{"formula": "methylated amorphous SiO2 with 2.8 Si-CH3/nm² and 1.4 OH/nm² (model of SiOCH)", "case": "reaction [C2H3O2]* + RuCpEt(CO)2 → [C2H3O2]Ru(C5H5)Et(CO)* + CO (RuCpEt(CO)2 = dicarbonyl(cyclopentadienyl)(ethyl)ruthenium) at a full inhibitor layer of acetic acid (bound by AcOH + OH* → C2H3O2* + H2O; 0.7 per nm²), surface cell area 1.45 nm², p = 10 Pa", "xc": "transition-state theory on ωB97M-V//r2SCAN+rVV10", "remark": "not checked against measurements; an unconfirmed saddle; one patch of a glass that a learned potential made; the slab may have a lower form; with estimated vibrations", "log₁₀ of the net reaction rate per surface site (s⁻¹) at 150 °C, side reactions ignored": -22.4, "log₁₀ of the net reaction rate per surface site (s⁻¹) at 250 °C, side reactions ignored": -18.4, "log₁₀ of the net reaction rate per surface site (s⁻¹) at 350 °C, side reactions ignored": -15.7}